Calculations on a Fe<sub>i</sub> center in monoclinic HfO<sub>2</sub> (space group P2<sub>1</sub>/c) (spin state with total moment 4 μB for defect charge +2 and 3 μB for defect charge +1) with DFT (r2SCAN) (remark: the spin is unsure; this method missed its lab check) yield a (+/2+) thermodynamic transition level above the valence band edge of 2.55 eV and a (+/2+) thermodynamic transition level below the conduction band edge of 2.03 eV.
Calculations on an O atom (bonded to 4 Zn; 3.83 Å from the defect) at interstitial H (charge -1; as a hydroxyl; nearest metals Zn at 2.3 Å, Zn at 2.5 Å, Zn at 2.8 Å, Zn at 3.0 Å and Zn at 3.4 Å) in gallium zinc oxide (amorphous, 1 Ga per 5 Zn) with LAK on r2SCAN geometries (remark: such values missed their lab check; a learned potential made the glass; metals trap two of the electrons, and in HSE06 such forms are almost never as stable as charge +1; includes a lasting rearrangement of the glass) yield a nuclear quadrupole coupling constant C_Q of ¹⁷O of -2.02 MHz.
With rev-vdW-DF2, we obtain for SiH3CH3 adsorbed on Si-terminated Mo5Si3(110) (remark: this method missed its lab check on binding energies; some starts fell apart, so it may be short-lived) a harmonic free energy of adsorption at 10 Pa and 200 °C of -0.05 eV, a harmonic free energy of adsorption at 10 Pa and 300 °C of 0.20 eV and a harmonic free energy of adsorption at 10 Pa and 400 °C of 0.45 eV.
With r2SCAN+rVV10, we obtain for a cluster of 4 Sn atoms on a single layer of 1T-PtSe<sub>2</sub> (most stable horizontal arrangement) a minimum intra-cluster Sn-Sn bond length of 2.90 Å, a distance to the nearest surface Se atom of 2.79 Å, a Q<sub>Bader</sub> of the cluster of 0.76 e, a total Hirshfeld spin moment of the cluster of 0.3 Bohr magnetons and an adhesion energy relative to the free cluster frozen in its supported geometry (positive = bound) of 1.56 eV.